First-principles data

crystal  case  method  remark  κ_L (300 K, defect mass perturbation only) [W/(m·K)]
4H-silicon carbide  Pd_Si defect, 4H structure, defect on Si_h with net charge -1 and 3 unpaired electrons, carrier scattering not included, 1e20 defects per cm³, mean over crystal directions  HSE06 (partly with r²SCAN force constants) + T-matrix and Boltzmann transport  the same calculation in r2SCAN missed its lab check on dopants that give free carriers; leaves out scattering by the defect's spin or reorientation; from a small supercell, whose images affect the defect strongly  188